Simulation summary

formula	symmetry	system	method	remark	formation energy E<sub>f</sub> [eV]
Ta7VC8	P-1	neutral C vacancy (site 1 of 4), 32-atom cell, from the pure elements	HSE06	doubtful: it includes the strain energy of another functional's geometry	0.61